- a-In$_2$O$_3$, In atom (bonded to 5 O at 2.02 to 2.38 Å), undefected host, quenched structure no. 7: r2SCAN (remark: such values missed their lab check, which had only other elements; a learned potential made the glass) quadrupole coupling C_Q of ¹¹⁵In 327 MHz, field-gradient asymmetry η 0.75